Computed values

formula	symmetry	case	functional	remark	result
Ge4Si3C	P3m1, No. 156	(11-20) face, 5.6-Å-thick slab	PBEsol	-	average DOS within approximately ±0.2 eV of the Fermi level 0.253 states/eV per atom
Mg5Pb	P-62m, No. 189	(10-10) face, 14.5-Å-thick slab	PBEsol	doubtful	average DOS within approximately ±0.2 eV of the Fermi level 0.510 states/eV per atom
InSn	P4/mmm, No. 123	(110) face, 7.0-Å-thick slab	PBEsol	-	average DOS within approximately ±0.2 eV of the Fermi level 0.467 states/eV per atom
hcp indium	-	-	LDA	-	average DOS within approximately ±0.2 eV of the Fermi level 0.464 states/eV per atom; average v_F 13.08 10⁵ m/s